BaGaPaO₅ in C2/c was studied in r2SCAN meta-GGA, where its magnitude of CQ(Ga) equals 8.82 MHz, its highest-frequency Ga NQR line equals 4.84 MHz, its principal EFG component Vzz at the Pa site equals -29.5 ×10²¹ V/m² and its EFG asymmetry (Pa) equals 0.40. CsSbH₂Br₈ in P-1 was studied in r2SCAN+rVV10, where its magnitude of CQ(Sb) equals 31.2 MHz, its highest-frequency Sb NQR line equals 8.91 MHz, its principal EFG component Vzz at the H site equals 1.51 ×10²¹ V/m², its EFG asymmetry (H) equals 0.02, its magnitude of CQ(H) equals 0.105 MHz and its highest-frequency H NQR line equals 0.079 MHz. Ca₂MnGaSe₅ in Cmc2₁ was studied in r2SCAN meta-GGA, where its magnitude of CQ(Ga) equals 15.9 MHz and its highest-frequency Ga NQR line equals 8.12 MHz. InVO₄-III was studied in r2SCAN meta-GGA, where its magnitude of CQ(V) equals 1.19 MHz and its highest-frequency V NQR line equals 0.253 MHz.